{"compound": "Mn2Fe3Pt2Co", "space_group": "Pmm2", "method": "PBEsol", "volume [Å³ per atom]": 13}